DFT-PBEsol predicts that C4Hf2MoTi(010) surface (C2/m) (4.7 Å film) has a mean nearest-neighbor separation of 2.126 Å, a slab thickness between the outermost nuclei of 3.241 Å and a smallest interatomic separation of 2.054 Å.

DFT (LDA) gives a La substitutional on Ca in cubic CaF2 (1 in 8) (remark: doubtful: the moment doesn't fit the electron count, so bands are partly filled on this k-mesh) a net spin magnetic moment per cell of 0.799 μB and a highest spin moment of any atom of 0.187 μB.

DFT-HSE06 predicts that BrCaPSr(110) surface (P4/mmm) (6.1 Å film) has a calculated minimum direct band gap of 1.731 eV.

PET-OMAD-S (machine-learned potential) predicts that AgHf4In(100) surface (C2/m) (17.5 Å film) has an E_surf of 2.43 J/m^2.

DFT (LDA) predicts that CoNbPb(110) surface (F-43m) (10.6 Å film) (remark: doubtful: it includes the strain energy of another functional's geometry) has an E_surf of 2.17 J/m^2.

PBE0@PBE predicts that OSn (Pmn21) has a calculated minimum direct band gap of 3.401 eV. As measured, OSn (P4/nmm) has a smallest direct gap of 2.5 eV.

PW91 predicts that Pt2Si3 (P63/mmc) has a DOS near E_F (about ±0.4 eV) of 0.296 states/eV per atom.

DFT-PBE gives BV(110) surface (Fm-3m) (7.6 Å film) a mean nearest-neighbor separation of 2.099 Å, a slab thickness between the outermost nuclei of 6.182 Å and a smallest interatomic separation of 2.030 Å.

DFT-r2SCAN gives N substituting for O (site 4 of 10) in LaYGeO5 (Pc) (1 in 20) a net spin magnetic moment per cell of 1 μB and a highest spin moment of any atom of 0.571 μB.

DFT-PBE gives a sheet of H4MgCdO4 (C2/m) (2 layers) an electron affinity of 1.56 eV.

LAK predicts that neutral H at an interstitial site in Cd3Mg3S5Se (P3m1) (36-atom cell) has a calculated largest eigenvalue gap in the neighborhood of the Fermi level of 1.511 eV and a calculated energy gap between occupied and unoccupied states of 0.000 eV.

DFT-PBE predicts that a neutral missing B atom in hexagonal B2Nb (24-atom cell, Nb-rich) (remark: doubtful: it includes the strain energy of another functional's geometry) has a formation energy of -0.72 eV.

DFT (LDA) gives Li2NbO6Os (R-3) a DOS near E_F (about ±0.4 eV) of 0.514 states/eV per atom and a highest spin moment of any atom of 0.010 μB.

DFT-PBE predicts that a neutral missing Zr atom (site 3 of 3) in CN4Zr5 (R-3m) (30-atom cell, from the pure elements) (remark: doubtful: it includes the strain energy of another functional's geometry) has a formation energy of 5.18 eV.

rVV10 gives S substituting for Br (site 1 of 2) in Ru2Cl3Br3 (Amm2) (16.7% S) a unit cell dimension a of 5.806 Å, a b of 10.71 Å, a cell parameter along the c axis of 6.219 Å, an average bond length at the dopant site (2 nearest neighbors) of 2.225 Å and a relative change in volume per atom of -1.821 %.

DFT-PBE predicts that AsCuK2(010) surface (Cmcm) (19.1 Å film) has an E_surf of 0.56 J/m^2.

PET-MAD-S 1.6+D3(BJ) (machine-learned potential) gives a neutral Sn-on-Se antisite in GeSe6Sn2 (P-31m) (27-atom cell, from the pure elements) a formation energy of 0.71 eV.

PW91 gives ordered Ge0.5Sn1.5SiN4 (Pm) (remark: doubtful: it includes the strain energy of another functional's geometry) a ΔE_f of -0.13 eV/atom.

MACE-MPA-0 (machine-learned potential) predicts that a neutral missing Mg atom in γ-GeMg2O4 (28-atom cell, from the pure elements) has a formation energy of 7.89 eV.

DFT-PBEsol predicts that Au3Li(111) surface (Pm-3m) (4.6 Å film) has a mean nearest-neighbor separation of 2.794 Å, a slab thickness between the outermost nuclei of 2.393 Å and a smallest interatomic separation of 2.787 Å.

HSE06@PBE gives a two-dimensional (2D) nanosheet of PtS4Sn (C2/m) (2 layers) a calculated band gap of 1.80 eV.

DFT-PBEsol predicts that a neutral missing Ti atom in CInTi2 (P63/mmc) (32-atom cell, from the pure elements) has a formation energy of 5.39 eV.

DFT-PBEsol gives GaAl2P3 (P3m1) a calculated minimum direct band gap of 2.024 eV.

PBE+D3(BJ) predicts that a two-dimensional (2D) nanosheet of BiSSbTe2 has a valence band maximum below the vacuum level of 5.23 eV.

DFT (LDA) gives MnNiP (Pnma) a net magnetization of 0.76 Bohr magnetons per atom.

PET-MAD-S 1.6 (machine-learned potential) gives Rb2AgInCl6 double perovskite (Fm-3m) a ΔE_f of -1.65 eV/atom.

DFT-PBE predicts that Li2PtSb (F-43m) has a DOS near E_F (about ±0.2 eV) of 0.314 states/eV per atom and a mean carrier speed at the Fermi energy of 8.095 10⁵ m/s.

PBE+D3(BJ) gives a neutral Bi vacancy in KBiF6 (Ia-3) (32-atom cell) a calculated largest eigenvalue gap in the neighborhood of the Fermi level of 0.858 eV and a calculated energy gap between occupied and unoccupied states of 0.000 eV.

DFT-PBE gives Se5Te3 (Pm-3m) a DOS near E_F (about ±0.4 eV) of 0.546 states/eV per atom.

DFT-PBEsol gives substitutional In in β-tin Si (I41/amd) (2.08% In) (remark: doubtful) a DOS near E_F (about ±0.4 eV) of 0.379 states/eV per atom.

HSE06@PBE predicts that ordered Hg0.5Mg0.5Te(11-20) surface (R3m) (4.6 Å film) has a calculated minimum direct band gap of 2.641 eV.

DFT-PBEsol gives a neutral missing F atom in rhombohedral FLaO (24-atom cell, from the pure elements) a formation energy of 6.32 eV.